Formula  Symmetry  Case  Functional  Atomic volume [Å3/atom]
C3N4  I-43d  no spin  DFT-r2SCAN  5.7